First-principles data

Compound & System & Functional & Remark & m_Ru, magnetic moment of the Ru solute [μB] \\
\hline
Ru at the Σ5 (310)[001] symmetric tilt grain boundary in fcc Cu & substituting for Cu, 4.95 solute atoms per nm² & r2SCAN meta-GGA & the functionals differ on the solute's moment & 0.99 \\